DFT results

zinc-blende ZnSe, Se self-interstitial (Se_{i}), spin magnetic moments of 1 and 0 μB in charge states +1 and 0, respectively by HISS (remark: from an extrapolated curve; such barriers missed their lab check, and real ones can be far lower) -> ΔEb for hole capture, q = 0 (classical, from potential energy curves along the configuration coordinate) 0.03 eV
m-HfO2, pair made of F incorporated on the O sublattice and In incorporated on the Hf sublattice (F_{O}–In_{Hf}), at the O site with 3 Hf neighbors (average distance 2.08 Å), spin moment 1 μB in the +1 charge state and 0 μB in the 0 charge state by HSE06 (remark: the host also self-traps holes; from an extrapolated curve; such barriers missed their lab check, and real ones can be far lower) -> ΔEb for hole capture, q = 0 (classical, from potential energy curves along the configuration coordinate) 0.13 eV, Marcus barrier for hole capture in charge state 0 0.14 eV
2H-AlN, pair made of Ca incorporated on the Al sublattice and an Al-site vacancy (Ca_{Al}–V_{Al}), spin magnetic moments of 0 and 1 μB in charge states 0 and -1, respectively by r2SCAN (remark: a lower electronic state was found; the spin is unsure; such barriers missed their lab check, and real ones can be far lower) -> classical barrier to electron trapping by the defect in charge state 0, from configuration-coordinate curves 1.88 eV, Marcus activation energy for electron capture by the defect in charge state 0 1.73 eV, ΔEb for hole capture, q = -1 (classical, from potential energy curves along the configuration coordinate) 0.26 eV, Marcus barrier for hole capture in charge state -1 0.07 eV
α-quartz SiO2 (P3221, no. 154), pair made of S incorporated on the O sublattice and Sn incorporated on the Si sublattice (S_{O}–Sn_{Si}), spin magnetic moments of 1 and 0 μB in charge states +1 and 0, respectively by r2SCAN (remark: from an extrapolated curve; such barriers missed their lab check, and real ones can be far lower) -> ΔEb for hole capture, q = 0 (classical, from potential energy curves along the configuration coordinate) 0.02 eV, Marcus barrier for hole capture in charge state 0 0.04 eV
4H-SiC, pair made of N incorporated on the C sublattice and O incorporated on the C sublattice (N_{C}–O_{C}), hexagonal and quasi-cubic C sites, net spin 0 μB at charge +1 and 1 μB at charge 0, metastable configuration at charge +1 by r2SCAN (remark: one charge is never the lowest (negative U); from an extrapolated curve; such barriers missed their lab check, and real ones can be far lower) -> classical barrier to electron trapping by the defect in charge state +1, from configuration-coordinate curves 0.16 eV, Marcus activation energy for electron capture by the defect in charge state +1 0.13 eV, Marcus barrier for hole capture in charge state 0 0.84 eV
rutile TiO2, Fe incorporated on the Ti sublattice (Fe_{Ti}), spin magnetic moments of 3 and 4 μB in charge states +1 and 0, respectively by r2SCAN (remark: one charge is never the lowest (negative U); the spin is unsure; depends on the cell's size; the host also self-traps holes; such barriers missed their lab check, and real ones can be far lower) -> ΔEb for hole capture, q = 0 (classical, from potential energy curves along the configuration coordinate) 0.07 eV
HfZrO4 (Pc), Fe on Hf's site, net spin 6 μB at charge 0 and 5 μB at charge -1 by r2SCAN (remark: the same atoms are lower as another defect; the spin is unsure; the host also self-traps holes; from an extrapolated curve; such barriers missed their lab check, and real ones can be far lower) -> ΔEb for hole capture, q = -1 (classical, from potential energy curves along the configuration coordinate) 0.10 eV, Marcus barrier for hole capture in charge state -1 0.12 eV
α-Al2O3 (R-3c, no. 167), C incorporated on the O sublattice (C_{O}), spin magnetic moments of 1 and 2 μB in charge states +1 and 0, respectively by HSE06 (remark: one charge is never the lowest (negative U); a lower electronic state was found; the carrier changes its orbital on the way; one vibration describes it poorly; from an extrapolated curve; such barriers missed their lab check, and real ones can be far lower) -> classical barrier to electron trapping by the defect in charge state +1, from configuration-coordinate curves 0.00 eV
cubic ZnS, Co incorporated on the Zn sublattice (Co_{Zn}), spin magnetic moments of 3 and 2 μB in charge states 0 and -1, respectively by DD-r2SCAN (remark: such barriers missed their lab check, and real ones can be far lower) -> classical barrier to electron trapping by the defect in charge state 0, from configuration-coordinate curves 0.16 eV, Marcus activation energy for electron capture by the defect in charge state 0 0.13 eV
ZB GaAs, pair made of Be incorporated on the Ga sublattice and a Ga-site vacancy (Be_{Ga}–V_{Ga}), spin magnetic moments of 3 and 2 μB in charge states -1 and -2, respectively, metastable in charge state -1 by r2SCAN (remark: the spin is unsure; the pair isn't bound at some charges; from an extrapolated curve; such barriers missed their lab check, and real ones can be far lower) -> classical barrier to electron trapping by the defect in charge state -1, from configuration-coordinate curves 0.51 eV, Marcus activation energy for electron capture by the defect in charge state -1 0.84 eV, ΔEb for hole capture, q = -2 (classical, from potential energy curves along the configuration coordinate) 0.02 eV, Marcus barrier for hole capture in charge state -2 0.01 eV
ZrSiO4 (I41/amd), N on O's site, net spin 0 μB at charge +1 and 1 μB at charge 0 by r2SCAN (remark: one charge is never the lowest (negative U); the same atoms are lower as another defect; the spin is unsure; a lower electronic state was found; the carrier changes its orbital on the way; one vibration describes it poorly; from an extrapolated curve; such barriers missed their lab check, and real ones can be far lower) -> classical barrier to electron trapping by the defect in charge state +1, from configuration-coordinate curves 0.01 eV
diamond cubic Si (Fd-3m, no. 227), pair made of Bi on a lattice site and N in an interstitial position (Bi_{Si}–N_{i}), spin magnetic moments of 1 and 0 μB in charge states +1 and 0, respectively by HISS (remark: from an extrapolated curve; such barriers missed their lab check, and real ones can be far lower) -> classical barrier to electron trapping by the defect in charge state +1, from configuration-coordinate curves 0.10 eV, ΔEb for hole capture, q = 0 (classical, from potential energy curves along the configuration coordinate) 0.03 eV
bixbyite In2O3 (Ia-3, no. 206), Re incorporated on the In sublattice (Re_{In}), at the In site with 6 O neighbors (average distance 2.19 Å), spin moment 1 μB in the +3 charge state and 2 μB in the +2 charge state by DD-r2SCAN (remark: the host also self-traps holes; from an extrapolated curve; such barriers missed their lab check, and real ones can be far lower) -> ΔEb for hole capture, q = +2 (classical, from potential energy curves along the configuration coordinate) 0.18 eV
B4 ZnO, Pt incorporated on the Zn sublattice (Pt_{Zn}), spin magnetic moments of 1 and 0 μB in charge states +1 and 0, respectively by HSE06 (remark: the spin is unsure; such barriers missed their lab check, and real ones can be far lower) -> classical barrier to electron trapping by the defect in charge state +1, from configuration-coordinate curves 0.03 eV, Marcus activation energy for electron capture by the defect in charge state +1 0.03 eV, Marcus barrier for hole capture in charge state 0 0.15 eV
tetragonal GeO2, Co incorporated on the Ge sublattice (Co_{Ge}), spin magnetic moments of 2 and 3 μB in charge states -1 and -2, respectively, metastable in charge state -1 by HISS (remark: a lower electronic state was found; from an extrapolated curve; such barriers missed their lab check, and real ones can be far lower) -> ΔEb for hole capture, q = -2 (classical, from potential energy curves along the configuration coordinate) 0.86 eV
zinc-blende CdTe (F-43m), Mo on Cd's site, net spin 2 μB at charge +2 and 3 μB at charge +1 by HSE06 (remark: from an extrapolated curve; such barriers missed their lab check, and real ones can be far lower) -> classical barrier to electron trapping by the defect in charge state +2, from configuration-coordinate curves 0.48 eV, ΔEb for hole capture, q = +1 (classical, from potential energy curves along the configuration coordinate) 0.00 eV
monoclinic Ga2O3, pair made of N incorporated on the O sublattice and a Ga-site vacancy (N_{O}–V_{Ga}), Ga site with 4 O neighbours at a mean 1.84 Å and O site with 3 Ga neighbours at a mean 1.87 Å, magnetic moment 1 μ_B at q = -1 and 0 μ_B at q = -2, metastable configuration at q = -1 by HSE06 (remark: one charge is never the lowest (negative U); the host also self-traps holes; from an extrapolated curve; such barriers missed their lab check, and real ones can be far lower) -> ΔEb for hole capture, q = -2 (classical, from potential energy curves along the configuration coordinate) 0.18 eV
molybdenite (MoS2) (P63/mmc, no. 194), H in an interstitial position (H_{i}), spin magnetic moments of 1 and 0 μB in charge states 0 and -1, respectively by HSE06 (remark: from an extrapolated curve; such barriers missed their lab check, and real ones can be far lower) -> classical barrier to electron trapping by the defect in charge state 0, from configuration-coordinate curves 0.00 eV
sinoite (Si2N2O), Ni incorporated on the Si sublattice (Ni_{Si}), spin magnetic moments of 4 and 3 μB in charge states 0 and -1, respectively by r2SCAN (remark: the spin is unsure; from an extrapolated curve; such barriers missed their lab check, and real ones can be far lower) -> ΔEb for hole capture, q = -1 (classical, from potential energy curves along the configuration coordinate) 0.05 eV
alpha-GaN, pair made of In incorporated on the Ga sublattice and a N self-interstitial (In_{Ga}–N_{i}), spin magnetic moments of 2 and 1 μB in charge states +1 and 0, respectively, metastable in charge state 0 by HSE06 (remark: the pair isn't bound at some charges; such barriers missed their lab check, and real ones can be far lower) -> classical barrier to electron trapping by the defect in charge state +1, from configuration-coordinate curves 0.14 eV, Marcus activation energy for electron capture by the defect in charge state +1 0.01 eV, ΔEb for hole capture, q = 0 (classical, from potential energy curves along the configuration coordinate) 0.30 eV, Marcus barrier for hole capture in charge state 0 0.27 eV
Ge-I, pair made of As on a lattice site and a vacancy (As_{Ge}–V_{Ge}), spin magnetic moments of 0 and 1 μB in charge states -1 and -2, respectively by HSE06 (remark: the spin is unsure; depends on the cell's size; from an extrapolated curve; such barriers missed their lab check, and real ones can be far lower) -> classical barrier to electron trapping by the defect in charge state -1, from configuration-coordinate curves 0.21 eV
rhombohedral LaAlO3 (R-3c, no. 167), Mn incorporated on the Al sublattice (Mn_{Al}), spin magnetic moments of 3 and 4 μB in charge states +1 and 0, respectively by r2SCAN (remark: a lower electronic state was found; from an extrapolated curve; such barriers missed their lab check, and real ones can be far lower) -> classical barrier to electron trapping by the defect in charge state +1, from configuration-coordinate curves 0.10 eV
zinc-blende Si0.5Ge0.5, pair made of H in an interstitial position and O in an interstitial position (H_{i}–O_{i}), atomically ordered alloy, net magnetization 0 μB/cell (q = +1), 1 μB/cell (q = 0), metastable structure at q = +1 by HISS (remark: one charge is never the lowest (negative U); one vibration describes it poorly; such barriers missed their lab check, and real ones can be far lower) -> ΔEb for hole capture, q = 0 (classical, from potential energy curves along the configuration coordinate) 0.08 eV
cubic diamond (C), pair made of Be on a lattice site and H in an interstitial position (Be_{C}–H_{i}), spin magnetic moments of 1 and 0 μB in charge states 0 and -1, respectively by DD-r2SCAN (remark: from an extrapolated curve; such barriers missed their lab check, and real ones can be far lower) -> ΔEb for hole capture, q = -1 (classical, from potential energy curves along the configuration coordinate) 0.59 eV